Calculated properties

[DD-PBE0 on HSE06 geometries] monoclinic ZrO2 (space group P21/c), Co on Zr's site, charge -1, spin 2, about C1 symmetry, nucleus: Co with 5 O at 1.89 to 2.30 Å, part of the defect and with the most spin (remark: transition-metal guests' couplings missed their lab check; the orbital term is left out, and may be large): isotropic HFC a_iso for cobalt-59 = -158 MHz, axial hyperfine interaction constant b for Co-59 (A∥ = a + 2b) = 45.0 MHz